Calculated properties

| Crystal | Space group | Case | Theory | Remark | Result |
|---|---|---|---|---|---|
| SrAg2Zn2 | I4/mmm | - | GGA-PBEsol | - | density 6.889 g/cm³; mean distance to the nearest neighbour 2.727 Å; lattice constant a 4.505 Å; lattice constant c 10.31 Å; mean distance from the Sr site to its 16 nearest neighbours 3.422 Å |
| Ag2NiO2 | R-3m, rhombohedral | - | GGA-PBEsol | - | lowest optical phonon at the zone centre (negative if imaginary) -37.51 cm⁻¹ |
| Ni3In2Se2 | R-3m, rhombohedral | -1.5% biaxial strain parallel to (11-20) | GGA-PBEsol | - | volume 16.3 Å³/atom |
| VCu3 | Pm-3m | - | RPA@PBEsol | doubtful: it includes the strain energy of another functional's geometry | formation energy 0.24 eV/atom |
| LaIrRh | Imma, orthorhombic | - | r²SCAN | - | lattice constant a 5.404 Å; lattice constant b 5.435 Å; lattice constant c 7.703 Å; density 12.74 g/cm³; mean distance to the nearest neighbour 2.864 Å |
| BeZnS2 | Pmn21, orthorhombic | - | r²SCAN | - | lowest optical phonon at the zone centre (negative if imaginary) 89.43 cm⁻¹; mean lattice thermal conductivity at 300 K 20.17 W/(m K); mean lattice thermal conductivity at 300 K with a single isotope of each element 21.14 W/(m K) |
| Co2NiMgN | P4/mmm | - | GGA-PBEsol | without LO-TO splitting | highest zone-center phonon 592 cm-1 |
| RbSc2Br7 | Cmmm, orthorhombic | - | PET-MAD-S 1.6 (machine-learned potential) | - | bulk modulus 32 GPa |